With r²SCAN+rVV10, we obtain for the (001) surface of TlPb2Br5 [I4/mcm] an ionisation energy of 6.45 eV.